Within rVV10, trigonal S<sub>6</sub>Sn<sub>2</sub>Te (space group #162) is found to have a hole conductivity effective mass (directional harmonic mean) of 0.780 m_e, a Hill-averaged shear modulus G<sub>H</sub> of 17.97 GPa, an E<sub>Hill</sub> of 45.85 GPa, a C<sub>11</sub> of 100.6 GPa, a C<sub>12</sub> of 33.65 GPa and a C<sub>13</sub> of 16.22 GPa.
SrY2F8 (space group C2/m) was studied in rev-vdW-DF2, where its hole conductivity effective mass (directional harmonic mean) equals 4.015 m_e.
monoclinic HgMgSe<sub>3</sub>TeZn<sub>2</sub> (space group #8) was studied in r2SCAN, where its hole conductivity effective mass (directional harmonic mean) equals 0.284 m_e, its maximum zone-centre phonon frequency ω<sub>max</sub> of the modelled cell equals 298.4 1/cm and its ΔE<sub>mix</sub> vs. I-42m MgHgZn<sub>2</sub>Se<sub>4</sub> and I-42m MgHgZn<sub>2</sub>Te<sub>4</sub> equals 10.22 meV/atom.
Within rev-vdW-DF2, tetragonal HfS<sub>8</sub>Sn<sub>2</sub>Zr (space group #119) (remark: doubtful) is found to have a hole conductivity effective mass (directional harmonic mean) of 1.523 m_e.
Within WC, cubic AgCl<sub>6</sub>CsFrIn (space group #216) (remark: doubtful) is found to have a hole conductivity effective mass (directional harmonic mean) of 0.663 m_e.
Within r2SCAN+D3(BJ), SrHN (space group I4mm) is found to have a hole conductivity effective mass (directional harmonic mean) of 0.875 m_e.
Within EV93, trigonal C<sub>4</sub>HfSiTi<sub>2</sub> (space group #156) is found to have a hole conductivity effective mass (directional harmonic mean) of 1.362 m_e.
Within PBEsol, orthorhombic Ga<sub>3</sub>N<sub>5</sub>Sc<sub>2</sub> (space group #44) (remark: doubtful) is found to have a hole conductivity effective mass (directional harmonic mean) of 0.750 m_e.
Cs2KInBr2Cl2 (space group P2/m) was studied in PBEsol (remark: doubtful), where its hole conductivity effective mass (directional harmonic mean) equals 1.185 m_e.
tetragonal AuCdCuSiTe<sub>4</sub> (space group #82) was studied in HSE06, where its hole conductivity effective mass (directional harmonic mean) equals 0.187 m_e and its ΔE<sub>mix</sub> vs. I-42m Cu<sub>2</sub>CdSiTe<sub>4</sub> and I-42m Au<sub>2</sub>CdSiTe<sub>4</sub> equals -0.893 meV/atom.
B3N2P (space group I-4m2) was studied in mBJ (remark: doubtful), where its hole conductivity effective mass (directional harmonic mean) equals 0.345 m_e.
Within PBEsol, Cd2Si2PSb3 (space group C2) is found to have a hole conductivity effective mass (directional harmonic mean) of 0.089 m_e, a Hill-averaged shear modulus G<sub>H</sub> of 26.63 GPa, an E<sub>Hill</sub> of 69.15 GPa, a Poisson's ratio (Hill) of 0.298 and a longitudinal sound speed in the polycrystalline material of 4.236 km/s.
trigonal K<sub>3</sub>Nb<sub>2</sub>O<sub>8</sub>Sc (space group #164) was studied in AM05, where its hole conductivity effective mass (directional harmonic mean) equals 2.761 m_e.
orthorhombic InO<sub>3</sub>P (space group #36) was studied in r2SCAN+D3(BJ)-ATM (remark: doubtful), where its hole conductivity effective mass (directional harmonic mean) equals 2.440 m_e.
trigonal CaMg<sub>2</sub>Sb<sub>2</sub> (space group #164) was studied in GLLB-SC, where its hole conductivity effective mass (directional harmonic mean) equals 0.266 m_e.
Within LDA, Cu2B2STeSe2 (space group C2) is found to have a hole conductivity effective mass (directional harmonic mean) of 0.259 m_e and a ΔE<sub>mix</sub> vs. C2 Cu<sub>2</sub>B<sub>2</sub>SSe<sub>3</sub> and C2 Cu<sub>2</sub>B<sub>2</sub>STe<sub>3</sub> of 14.66 meV/atom.
cubic GaLiPdZr (space group #216) was studied in PBEsol+SOC, where its hole conductivity effective mass (directional harmonic mean) equals 0.739 m_e.
rhombohedral MgO<sub>6</sub>SnTiZn (space group #146) was studied in r2SCAN, where its hole conductivity effective mass (directional harmonic mean) equals 1.516 m_e, its maximum zone-centre phonon frequency ω<sub>max</sub> of the modelled cell equals 680.3 1/cm and its ΔE<sub>mix</sub> vs. R3 Zn<sub>2</sub>TiSnO<sub>6</sub> and R3 Mg<sub>2</sub>TiSnO<sub>6</sub> equals -8.771 meV/atom.
Within r2SCAN, cubic C<sub>8</sub>PbSi<sub>7</sub> (space group #216) is found to have a hole conductivity effective mass (directional harmonic mean) of 0.771 m_e.
hexagonal RbS<sub>2</sub>Tl (space group #187) was studied in r2SCAN (remark: doubtful), where its hole conductivity effective mass (directional harmonic mean) equals 1.660 m_e.
rhombohedral CdMg<sub>2</sub>Se<sub>5</sub>Zn<sub>2</sub> (space group #160) was studied in PBEsol, where its hole conductivity effective mass (directional harmonic mean) equals 0.393 m_e, its Hill-averaged shear modulus G<sub>H</sub> equals 18.15 GPa, its E<sub>Hill</sub> equals 48.93 GPa, its C<sub>11</sub> equals 79.75 GPa and its C<sub>12</sub> equals 42.75 GPa.
Within HSE06, monoclinic CdHgMg<sub>2</sub>S<sub>5</sub>Zn (space group #8) (remark: doubtful) is found to have a hole conductivity effective mass (directional harmonic mean) of 0.553 m_e.
cubic Ag<sub>3</sub>NaSe<sub>4</sub>Zr (space group #215) was studied in PBEsol, where its hole conductivity effective mass (directional harmonic mean) equals 0.604 m_e, its Hill-averaged shear modulus G<sub>H</sub> equals 10.73 GPa, its E<sub>Hill</sub> equals 29.31 GPa, its C<sub>11</sub> equals 60.61 GPa and its C<sub>12</sub> equals 24.20 GPa.
CdMgSSe (space group Cm) was studied in TM (remark: doubtful), where its hole conductivity effective mass (directional harmonic mean) equals 0.582 m_e.